Computed values

Crystal  Symmetry  Theory  Color coordinate L*  Redness (a*)  CIELAB b*  C*_ab
Ca2Mg2Cu  Ibam  r2SCAN meta-GGA  91  0.00  4  4